Computed values

GGA-PBEsol gives a nanosheet of AlSe an ionization energy of 5.17 eV.

HSE12+SOC gives the (001) face of CoBiO3 (Pnma) (slab thickness = 10.6 Å) an ionization energy of 5.28 eV.